formula  symmetry  theory  E$_f$ [eV/atom]
Sc$_4$CSeS$_2$  Cmmm  DFT-r2SCAN  -1.9